Simulation summary

PBEsol on HSE06 geometries run on GaN, point defect Pt_Ga, charge -1, spin 1, about C3v symmetry, nucleus: Ga with 4 N at 1.90 to 1.96 Å, 3.42 Å from the atom with the most spin, mean of 3 alike finished: nuclear quadrupole coupling constant (NQCC) of gallium-69 = -11.9 MHz, net spin within the atom's Voronoi cell = 0.003 electrons